Calculated properties

We ran DFT-HSE06 on V_Si near the interface in SiO2/4H-SiC model 4, with SiO2 on both polar faces (interface 2: SiO2 on C-face 4H-SiC(000-1), depth in SiC: 6.4 Å, nearest neighbors of site: 4 C) (remark: one site in one model; this method missed its lab check) and found that its E_opt(-2 → -3) above EV of 4H-SiC is 3.17 eV, its Franck-Condon shift in the final state of the -2 → -3 charge transition is 0.36 eV, its E_opt(-3 → -2) above EV of 4H-SiC is 2.48 eV, its Franck-Condon shift in the final state of the -3 → -2 charge transition is 0.33 eV and its mass-weighted distortion ΔQ (-2/-3) is 0.9 amu^½ Å.